{"formula": "COOH adsorbed on Rh(111) precovered with 6.0 CO per nm²", "case": "1.01 nm² cell", "xc": "rev-vdW-DF2", "shortest O–Rh bond length between adsorbate and surface [Å]": 2.12, "shortest C–Rh bond length between adsorbate and surface [Å]": 2.00, "longest O–C bond in the adsorbed species [Å]": 1.31, "O-H bond length of the adsorbed species [Å]": 0.99}